With PET-MAD-S 1.6 (machine-learned potential), we obtain for Ca2GeS4 (space group P21/m) (+2.4% uniaxial strain along [001]) an E(ε) − E(0) of 2.922 meV/atom and a uniaxial tensile stress (negative in compression) of 1.632 GPa.